Computed values

1. HfCoNiSi2 in I-4m2: PBEsol net spin moment 0.09 μB per atom
2. Ga2AlSb3 (gallium aluminum antimonide) in C2221, orthorhombic, (110)-oriented surface, t_film = 5.8 Å: r2SCAN+D3(BJ)-ATM ionization potential 4.53 eV